Simulation summary

## KCaCrF6 (P321)
PBE+U results
net magnetization: 0.33 μ_B/atom

## Cr2I2ClBr3, 2D form, in-plane εxx = εyy = +1%
PBE results
net magnetization: 0.75 μ_B/atom

## Mg6CoNi2 (P2, no. 3)
PBE results
net magnetization: 0.11 μ_B/atom

## Fe2CoPd (P4/mmm, no. 123)
PBE results
net magnetization: 1.93 μ_B/atom

## GeReS2Se2 (P3m1), on the lattice of SnReS2Se2
rev-vdW-DF2 results
net magnetization: 0.13 μ_B/atom

## Pb2FeNbO6 (Pmm2, no. 25), ferromagnetic (001) sheets with alternating magnetization
r2SCAN results
net magnetization: 0.00 μ_B/atom

## ZrTi2TaVN5 (Imm2, no. 44)
LDA (VWN) results
net magnetization: 0.05 μ_B/atom

## fcc Ni, ferromagnetically ordered
PBE results
net magnetization: 0.64 μ_B/atom
measured: Ni (Fm-3m): saturation moment per atom 0.606 μB (at absolute zero)

## LiNiHf2F11 (C2/m)
PBE+U results
net magnetization: 0.13 μ_B/atom

## CoPdNi2 (C2/m)
r2SCAN results
net magnetization: 0.95 μ_B/atom

## FeAlO2Cl2, 2D form
revPBE results
remark: not the ground state
net magnetization: 0.80 μ_B/atom

## MoFePtNi (P4mm, no. 99)
PBEsol results
net magnetization: 0.84 μ_B/atom

## MnFeCo6 (P4/mmm), on the lattice of MnFePt6
PBE results
net magnetization: 2.18 μ_B/atom

## MgP2TiSe6 (C2, no. 5)
PBE+D3(BJ) results
remark: not the ground state
net magnetization: 0.11 μ_B/atom

## FeB (Pnma, no. 62), (010) plane strained biaxially by -1%
PBEsol results
net magnetization: 0.54 μ_B/atom
measured: unstrained FeB (FeB type, Pnma): saturation moment per atom 0.56 μB (bulk magnetic measurements)

## Fe (I4/mmm, no. 139), (001) plane strained biaxially by +2.4%
LDA results
net magnetization: 0.00 μ_B/atom
measured: Fe (bct, I4/mmm): saturation moment per atom 2.2 μB (40 K, 0.8 nm film on MgO(001), Au capped, polarised neutron reflection)